Calculations on the carbon interstitial in m-hafnium(IV) oxide (charge -1, spin 1/2, about C1 symmetry, nucleus: O with 4 Hf at 2.12 to 2.32 Å, 2.64 Å from the atom with the most spin) with PBEsol on HSE06 geometries (remark: this charge is never the stable one) yield an isotropic ¹⁷O hyperfine coupling a of -3.58 MHz, an axial ¹⁷O hyperfine coupling b (A∥ = a + 2b) of -2.83 MHz and a net spin on the atom (in its Voronoi cell) of 0.020 electrons. Calculations on the hydrogen–silicon complex (H$_\text{i}$–Si$_\text{Al}$) in alpha-aluminum(III) oxide (charge +1, spin 1/2, about C1 symmetry, nucleus: O with 4 Al at 1.87 to 1.97 Å and 1 H at 2.01 Å, 2.01 Å from the atom with the most spin) with DD-PBE0 on HSE06 geometries (remark: this charge is never the stable one) yield an isotropic ¹⁷O hyperfine coupling a of -43.3 MHz, an axial ¹⁷O hyperfine coupling b (A∥ = a + 2b) of -9.99 MHz, a quadrupole coupling eQVzz/h of ¹⁷O of 2.06 MHz and a net spin on the atom (in its Voronoi cell) of 0.054 electrons.